DFT results

Within r2SCAN+rVV10, Ca-substituted Pbca Hf0.5Zr0.5O2 (antipolar orthorhombic), Ca/(all cations) = 3.12%, compensating O vacancy site fraction = 1.56% (epitaxially strained to the (111) plane of the polar phase at -1% biaxial strain, in its own lowest-energy orientation, single Zr16Hf15CaO63 SQS) (remark: not checked against measurements) is found to have an energy relative to the polar o-phase (Pca2_1) film of -18.0 meV per formula unit.
Within r2SCAN+rVV10, Al0.67Sc0.33N (wurtzite), B content 2.08% of cation sites (fully relaxed Al31Sc16BN48 supercell, one special quasi-random structure) (remark: this method missed its lab check) is found to have an εxx^∞ (x ⊥ c) of 5.00 and an εzz^∞ (z ∥ c) of 5.26.
Hf(NMe2)4 adsorbed on bare TiN(100) (0.86 intact molecules per nm²) was studied in r2SCAN+rVV10, where its deformation energy of the surface equals 0.59 eV, its energy cost of distorting the adsorbate from its free geometry to its adsorbed geometry equals 1.92 eV, its interaction energy between the deformed adsorbate and the deformed surface equals -5.50 eV and its nonlocal correlation contribution to the adsorption energy (dispersion) equals -1.27 eV.
Within r2SCAN-D4//PBE0-D3(BJ), the gas-phase reaction AlH2F → AlHF + H (remark: not checked against measurements) is found to have a reaction enthalpy at 298 K of 336.4 kJ mol⁻¹.
non-polar orthorhombic (Pbcn) Hf0.5Zr0.5O2 with Si on 12.5% of the cation sites (stress-free, one quasi-random Hf14Zr14Si4O64 cell) was studied in r2SCAN+rVV10, where its cell volume divided by the number of cation sites equals 33.15 Å^3.
a ferroelectric Pca2_1 Hf0.5Zr0.5O2(001) film sandwiched between W(110) electrodes under short-circuit conditions (8 cation planes thick, ordered alloy, bcc W strained to fit the film, abrupt single-domain model, polarization counted from cubic fluorite, with 1/2 O removed for each outermost cation at its top interface, polarized away from the top interface, planes counted from the interface that the polarization points away from) was studied in r2SCAN+rVV10 (remark: not checked against measurements), where its PDOS of cation plane 1 at the Fermi level equals 0.22 per eV per cation, its PDOS of cation plane 2 at the Fermi level equals 0.0089 per eV per cation, its PDOS of cation plane 3 at the Fermi level equals 0.00054 per eV per cation, its PDOS of cation plane 4 at the Fermi level equals 5.4e-05 per eV per cation, its PDOS of cation plane 5 at the Fermi level equals 5e-05 per eV per cation and its PDOS of cation plane 6 at the Fermi level equals 0.00056 per eV per cation.
Cu on Si's site in alpha-quartz SiO2 (P3221) (charge +1, spin 2, about C2 symmetry, nucleus: O with 2 Si at 1.59 to 1.63 Å, 4.22 Å from the atom with the most spin, mean of 2 alike) was studied in DD-PBE0 on HSE06 geometries (remark: a lower, rearranged state exists), where its isotropic part of the ¹⁷O hyperfine tensor equals -2.18 MHz, its ¹⁷O axial hyperfine parameter b with A∥ = a + 2b equals -1.30 MHz, its CQ(¹⁷O) equals -5.32 MHz and its Voronoi atomic spin population ρ equals 0.024 electrons.
C substituted for Si at the (211) twin boundary of C11b-type WSi2 (Si-site substitution at the loosest site, GB area per solute 0.85 nm²) was studied in r²SCAN (remark: not checked against measurements; the solute relaxes over 1 Å off that site), where its segregation energy relative to a substitutional site in bulk WSi2 (negative = favorable segregation) equals -1.82 eV.